cesium silicofluoride (Fm-3m) (+2% uniaxial strain along [111]) was studied in r2SCAN+D3(BJ), where its energy relative to the unstrained structure equals 0.484 meV atom⁻¹ and its σ_uniaxial (tensile > 0) equals 0.402 GPa.
ordered Cd0.25Zn0.75Se0.125S0.625Te0.25 (Cmm2) (+2% biaxial strain in the (001) plane, other dimensions held) was studied in Stillinger-Weber (force field), where its energy relative to the unstrained structure equals 10.67 meV atom⁻¹ and its ⟨σ∥⟩ (tension positive) equals 3.445 GPa.
Within DFT-PBEsol, TiSiC2 (P63mc) (+1.6% uniaxial strain along [0001]) is found to have an energy relative to the unstrained structure of 1.476 meV atom⁻¹ and a σ_uniaxial (tensile > 0) of 2.955 GPa.
Hf3ZrO8 (Pmm2) (+0.8% biaxial strain in the (001) plane) was studied in PET-OMat-S (machine-learned potential), where its energy relative to the unstrained structure equals 2.527 meV atom⁻¹ and its ⟨σ∥⟩ (tension positive) equals 4.402 GPa.